## AlZr6N4 in Cmcm, No. 63
r2SCAN+rVV10 results
E_f: -1.57 eV/atom

## Co3Ga7 in Im-3m, No. 229
r2SCAN meta-GGA results
E_f: -0.09 eV/atom